First-principles data

We ran PBEsol on HSE06 geometries on a pair made of carbon on the oxygen site and iron on the gallium site in monoclinic Ga$_2$O$_3$ (charge +3, spin 2, on the Ga site with 6 O at a mean 2.00 Å and the O site with 3 Ga at a mean 1.87 Å, about Cs symmetry, nucleus: Fe with 3 O at 1.97 to 2.15 Å and 1 C at 2.49 Å, part of the defect and with the most spin) (remark: transition-metal guests' couplings missed their lab check; the orbital term is left out, and may be large) and found that its A$_{iso}$(⁵⁷Fe) is -5.48 MHz and its ⁵⁷Fe dipolar hyperfine parameter A$_{dip}$ (A∥ = A$_{iso}$ + 2A_dip) is 5.65 MHz.